Computed values

crystal	symmetry	method	result
tetragonal Sr2SH2	I4/mmm	DFT (PBEsol)	shear modulus (Hill average) 23.73 GPa; Young's modulus (Hill average) 61.02 GPa; elastic constant C11 112.4 GPa; elastic constant C12 11.96 GPa; elastic constant C13 22.02 GPa
IrNiCu5	Cm	PET-OMat-S (machine-learned potential)	shear modulus (Hill average) 54.06 GPa; Young's modulus (Hill average) 147.0 GPa; Poisson's ratio (Hill average) 0.360; longitudinal speed of sound in a polycrystal 4.715 km/s; transverse speed of sound in a polycrystal 2.205 km/s; elastic Debye temperature 321.7 K